Calculations on wurtzite-structure GaN alloyed with Sc at 25% cation-site occupancy, Sc atoms filling entire columns along c (Ga36Sc12N48 supercell, zero stress) with DFT (LDA) (remark: not checked against measurements) yield a longitudinal acoustic velocity along c (open circuit) of 7.45 km/s.

With DFT-r2SCAN, we obtain for wurtzite-type AlN with strontium substituted on 12.5% and germanium on 12.5% of the cation sites (stress-free, Al36Sr6Ge6N48 SQS supercell, one configuration) a longitudinal acoustic velocity along c (open circuit) of 9.07 km/s.

With r2SCAN+rVV10, we obtain for wurtzite-type AlN with magnesium substituted on 4.17% and tin on 4.17% of the cation sites (stress-free, Al44Mg2Sn2N48 SQS supercell, one configuration) a longitudinal acoustic velocity along c (open circuit) of 10.60 km/s.

With DFT-PBEsol, we obtain for wurtzite GaN alloyed with Y at 8.33% of the cation sites ((0001) thin film under -2% biaxial strain, one quasirandom Ga44Y4N48 supercell) (remark: not checked against measurements) a longitudinal acoustic velocity along c (open circuit) of 7.60 km/s.

Calculations on wurtzite Zn0.67Mg0.33O with Ce on 2.08% of the cation sites and compensating vacancies on 2.08% of the cation sites (stress-free, one quasi-random Zn30Mg16CeO48 cell) with DFT-r2SCAN (remark: not checked against measurements) yield a longitudinal acoustic velocity along c (open circuit) of 6.70 km/s.

With DFT-HSE06, we obtain for wurtzite-type GaN with calcium substituted on 16.7% and tantalum on 8.33% of the cation sites (stress-free, Ga36Ca8Ta4N48 SQS supercell, one configuration) (remark: not checked against measurements) a longitudinal acoustic velocity along c (open circuit) of 6.69 km/s.

With DFT-PBEsol, we obtain for wurtzite AlN alloyed with Lu at 16.7% of the cation sites ((0001) thin film under -2% biaxial strain, one quasirandom Al40Lu8N48 supercell) (remark: not checked against measurements) a longitudinal acoustic velocity along c (open circuit) of 8.23 km/s.

Calculations on wurtzite GaN with Fe on 8.33% of the cation sites (stress-free, one quasi-random Ga44Fe4N48 cell) with DFT-r2SCAN (remark: not checked against measurements) yield a longitudinal acoustic velocity along c (open circuit) of 8.04 km/s.

Calculations on wurtzite-type AlN with calcium substituted on 16.7% and tin on 16.7% of the cation sites (stress-free, Al32Ca8Sn8N48 SQS supercell, one configuration) with DFT-HSE06 yield a longitudinal acoustic velocity along c (open circuit) of 8.43 km/s.

Calculations on wurtzite AlN ((0001) film at +2% biaxial strain) with r2SCAN+rVV10 (remark: not checked against measurements) yield a longitudinal acoustic velocity along c (open circuit) of 10.72 km/s.

With DFT-r2SCAN, we obtain for wurtzite-type AlN with lithium substituted on 4.17% and hafnium on 8.33% of the cation sites (stress-free, Al42Hf4Li2N48 SQS supercell, one configuration) a longitudinal acoustic velocity along c (open circuit) of 9.23 km/s.

With DFT-PBEsol, we obtain for wurtzite GaN with Mg on 12.5% of the cation sites and Ge on 12.5% of the cation sites (stress-free, one quasi-random Ga36Mg6Ge6N48 cell) (remark: not checked against measurements) a longitudinal acoustic velocity along c (open circuit) of 7.81 km/s.

With DFT-PBEsol, we obtain for wurtzite AlN with Ga on 4.17% of the cation sites and Y on 4.17% of the cation sites (stress-free, one quasi-random Al44Ga2Y2N48 cell) a longitudinal acoustic velocity along c (open circuit) of 10.11 km/s.

Calculations on wurtzite Ga0.75Sc0.25N with Y on 8.33% of the cation sites (stress-free, one quasi-random Ga32Sc12Y4N48 cell) with DFT-PBEsol (remark: not checked against measurements) yield a longitudinal acoustic velocity along c (open circuit) of 6.74 km/s.

Calculations on wurtzite AlN alloyed with B at 25% of the cation sites (stress-free, Al36B12N48 SQS supercell, one configuration) with DFT-r2SCAN yield a longitudinal acoustic velocity along c (open circuit) of 11.15 km/s.

With DFT-r2SCAN, we obtain for wurtzite-type AlN with magnesium substituted on 8.33% and silicon on 8.33% of the cation sites ((0001) thin film under +1% biaxial strain, one quasirandom Al40Mg4Si4N48 supercell) (remark: not checked against measurements) a longitudinal acoustic velocity along c (open circuit) of 10.70 km/s.

Calculations on wurtzite-type AlN with strontium substituted on 8.33% and titanium on 8.33% of the cation sites (stress-free, Al40Sr4Ti4N48 SQS supercell, one configuration) with DFT (LDA) yield a longitudinal acoustic velocity along c (open circuit) of 9.31 km/s.

Calculations on wurtzite Al0.67Sc0.33N alloyed with B at 8.33% of the cation sites ((0001) thin film under +2% biaxial strain, one quasirandom Al28Sc16B4N48 supercell) with DFT-PBEsol (remark: not checked against measurements) yield a longitudinal acoustic velocity along c (open circuit) of 7.75 km/s.

Calculations on wurtzite AlN with hafnium substituted on 6.25% of cation sites and a compensating cation-vacancy concentration of 2.08% of cation sites ((0001) thin film under +1% biaxial strain, one quasirandom Al44Hf3N48 supercell) with DFT (LDA) (remark: not checked against measurements) yield a longitudinal acoustic velocity along c (open circuit) of 9.15 km/s.

Calculations on wurtzite Al0.75Sc0.25N with Gd on 12.5% of the cation sites (stress-free, one quasi-random Al30Sc12Gd6N48 cell) with DFT (LDA) yield a longitudinal acoustic velocity along c (open circuit) of 7.62 km/s.

With r2SCAN+rVV10, we obtain for wurtzite Al0.75Sc0.25N with Ca on 2.08% of the cation sites and Hf on 2.08% of the cation sites (stress-free, one quasi-random Al34Sc12HfCaN48 cell) a longitudinal acoustic velocity along c (open circuit) of 8.99 km/s.

With DFT-PBEsol, we obtain for wurtzite-type AlN with calcium substituted on 8.33% and hafnium on 8.33% of the cation sites ((0001) thin film under 0% biaxial strain, one quasirandom Al40Ca4Hf4N48 supercell) (remark: not checked against measurements) a longitudinal acoustic velocity along c (open circuit) of 8.58 km/s.

Calculations on wurtzite BeO with Mg on 41.7% of the cation sites (stress-free, one quasi-random Be28Mg20O48 cell) with DFT-PBEsol (remark: not checked against measurements) yield a longitudinal acoustic velocity along c (open circuit) of 9.29 km/s.

With r2SCAN+rVV10, we obtain for wurtzite Al0.67Sc0.33N alloyed with Ga at 16.7% of the cation sites ((0001) thin film under -2% biaxial strain, one quasirandom Al24Sc16Ga8N48 supercell) (remark: not checked against measurements) a longitudinal acoustic velocity along c (open circuit) of 8.70 km/s.

Calculations on wurtzite GaN alloyed with Lu at 33.3% of the cation sites ((0001) thin film under 0% biaxial strain, one quasirandom Ga32Lu16N48 supercell) with r2SCAN+rVV10 (remark: not checked against measurements) yield a longitudinal acoustic velocity along c (open circuit) of 5.73 km/s.

Calculations on wurtzite-structure Al0.75Sc0.25N with 6.25% anion-site occupancy by oxygen and 2.08% charge-compensating metal-site vacancies ((0001) thin film under +1% biaxial strain, one quasirandom Al35Sc12N45O3 supercell) with r2SCAN+rVV10 (remark: not checked against measurements) yield a longitudinal acoustic velocity along c (open circuit) of 9.17 km/s.

With DFT-HSE06, we obtain for wurtzite GaN alloyed with Sc at 58.3% of the cation sites (stress-free, Sc28Ga20N48 SQS supercell, one configuration) (remark: not checked against measurements) a longitudinal acoustic velocity along c (open circuit) of 6.50 km/s.

With DFT-HSE06, we obtain for wurtzite-type AlN with magnesium substituted on 33.3% and tantalum on 16.7% of the cation sites (stress-free, Al24Mg16Ta8N48 SQS supercell, one configuration) a longitudinal acoustic velocity along c (open circuit) of 6.81 km/s.

Calculations on wurtzite GaN alloyed with Sb at 25% of the cation sites (stress-free, Ga36Sb12N48 SQS supercell, one configuration) with DFT-HSE06 (remark: not checked against measurements) yield a longitudinal acoustic velocity along c (open circuit) of 6.72 km/s.

With DFT-PBEsol, we obtain for wurtzite GaN with Y on 4.17% of the cation sites (stress-free, one quasi-random Ga46Y2N48 cell) (remark: not checked against measurements) a longitudinal acoustic velocity along c (open circuit) of 7.66 km/s.

With DFT-HSE06, we obtain for wurtzite Al0.67Sc0.33N with Hf on 6.25% of the cation sites and compensating vacancies on 2.08% of the cation sites (stress-free, one quasi-random Al28Sc16Hf3N48 cell) a longitudinal acoustic velocity along c (open circuit) of 7.89 km/s.

Calculations on wurtzite BeO alloyed with Mg at 50% of the cation sites (stress-free, Be24Mg24O48 SQS supercell, one configuration) with DFT-r2SCAN (remark: not checked against measurements) yield a longitudinal acoustic velocity along c (open circuit) of 9.07 km/s.